Simulation summary

When BCo (Pnma, orthorhombic) is calculated with PBEsol, the formation energy from the elements is -0.48 eV/atom.

We ran r²SCAN on tri-α-PbO2-type O6Ta2Zn and found that its formation energy from the elements is -2.79 eV/atom.

We ran PBE0 on BrF6K (Fm-3m, cubic) and found that its formation energy from the elements is -1.42 eV/atom.

When CsKCoO3 (P21/m) is calculated with r2SCAN+U, the formation energy from the elements is -1.39 eV/atom.

We ran r²SCAN on KMn(CO3)F (P-6c2) and found that its formation energy from the elements is -2.11 eV/atom.

When Li2N3 (Pm-3, cubic) is calculated with r²SCAN, the formation energy from the elements is -0.11 eV/atom.

We ran r²SCAN on MoNaO2 (R-3m, rhombohedral) and found that its formation energy from the elements is -1.82 eV/atom.

When As3F13 (P1, triclinic) is calculated with r2SCAN+D4, the formation energy from the elements is -2.24 eV/atom.

We ran r2SCAN+rVV10 on Ag2HgSnS4 (Pc) and found that its formation energy from the elements is -0.29 eV/atom.

When FeTcO4 (C2/m) is calculated with r2SCAN+U, the formation energy from the elements is -1.67 eV/atom.

When Cs2AgBr4 (P4/mmm) is calculated with r2SCAN+rVV10, the formation energy from the elements is -1.30 eV/atom.

We ran r²SCAN on As2CaCd2 (P-3m1, trigonal) and found that its formation energy from the elements is -0.75 eV/atom.